{"formula": "Rb₂SiF₆ (rubidium hexafluorosilicate)", "sg": "Fm3̄m", "xc": "an estimate of Eu²⁺'s light (r2SCAN+U ΔSCF and a learned potential's force constants)", "estimated FWHM of the Eu²⁺ emission band at 300 K [meV]": 158}
{"formula": "RbKGeF6", "sg": "F-43m", "xc": "an estimate of Eu²⁺'s light (r2SCAN+U ΔSCF and a learned potential's force constants)", "estimated FWHM of the Eu²⁺ emission band at 300 K [meV]": 144}